Calculated properties

Formula	System	Theory	Remark	C_Q (e²qQ/h) of ¹⁷O [MHz]	EFG asymmetry parameter η
low-density a-InGaZnO4 (ρ = 5.24 g/cm³)	O atom (bonded to 1 In and 2 Ga; 3.78 Å from the defect) at interstitial H (charge +1; as a hydroxyl; nearest metals Ga at 2.3 Å, Zn at 2.6 Å, Zn at 2.8 Å, Ga at 3.3 Å and In at 3.5 Å)	DFT (r2SCAN)	such values missed their lab check; a learned potential made the glass	5.21	0.63